DFT results

NaTbGeO4 [Pnma]; r2SCAN; shear modulus: 47.3 GPa; Young's modulus: 122 GPa; Poisson ratio: 0.29; density: 5.41 g/cm³; hydrostatic bulk modulus: 95.9 GPa; universal anisotropy index: 0.02
Ba3SrPd2 [C2/m]; r2SCAN+rVV10; resistivity times mean free path along worst axis: 52.5 ×10⁻¹⁶ Ω m²
Y2Ir2Cu [C2/c]; r2SCAN; mean Bader charge (Y): 1.68 e; mean Bader charge (Ir): -1.54 e; mean Bader charge (Cu): -0.28 e
Cs3Ag2UBr9 [P-3m1]; r2SCAN+U; sizes of spin moments (with spin-orbit coupling, U): 1.88 μB
KClO3 [Pnma]; r2SCAN; energy above hull: 105 meV/atom; cohesive energy: 2.94 eV/atom; density: 2.39 g/cm³ [lab value: KClO3 (P21/m): density 2.3467 g/cm³ (273 K)]
K3In3SnBr8 [R-3m]; r2SCAN+rVV10; energy above hull: 80 meV/atom; cohesive energy: 2.94 eV/atom; density: 3.62 g/cm³; formation energy with spin-orbit coupling: -1.197 eV/atom
K2AgPu3O12 [C2/m]; r2SCAN shifted to the HSE06 gap; refractive index at 589 nm (at 25° from a): 2.37; refractive index at 589 nm (along b): 2.65; refractive index at 589 nm (at 54° from c): 2.79
MoFeGe [F-43m]; r2SCAN shifted to the HSE06 gap; refractive index at long wavelengths: 5.25; electronic permittivity: 27.6; refractive index at 589 nm: 8.51; onset of direct absorption at 1 per μm: 1.33 eV; calculated onset above band gap: 0.78 eV; onset of direct absorption at 10 per μm: 1.69 eV
LaTaN3 [P2_1/c]; r2SCAN with spin–orbit coupling; valence spin splitting: 0.00 meV; valence spin splitting coefficient α: 0.00 eV Å; conduction spin splitting: 0.00 meV; conduction spin splitting coefficient α: 0.00 eV Å
Ti2Co3Ir3 [Pmmm]; r2SCAN; sizes of spin moments (with spin-orbit coupling, Co): 1.56 μB
Ti2Mo2C3 [C2/m]; r2SCAN; unscreened plasma energy of free electrons: 4.04 eV; least unscreened plasma energy over polarisations: 3.15 eV; lowest plasmon: 23.83 eV; sunlight absorbed by an opaque piece: 46 %; daylight through a 10 nm film: 21 %; width of hyperbolic range: 0.00 eV
ZrV2Se4 [Cm]; r2SCAN; electron effective mass: 1.10 m_e
Ca2RuB10 [Pbam]; r2SCAN; states at the Fermi level: 0.22 per eV per atom
Sc2RhGa5 [I4/mmm]; r2SCAN; states at the Fermi level: 0.45 per eV per atom
VPt9Zn2 [P4/mmm]; r2SCAN; shear modulus: 94.4 GPa; Young's modulus: 251 GPa; Poisson ratio: 0.33; density: 18.2 g/cm³; hydrostatic bulk modulus: 243 GPa; universal anisotropy index: 0.28
tetragonal MnFeAs; r2SCAN; plasma frequency: 2.52 eV; rms Fermi velocity: 3.20 ×10⁵ m/s; resistivity times mean free path: 30.2 ×10⁻¹⁶ Ω m²; lowest plasma frequency: 1.58 eV; highest plasma frequency: 2.87 eV; resistivity times mean free path along best axis: 25.9 ×10⁻¹⁶ Ω m²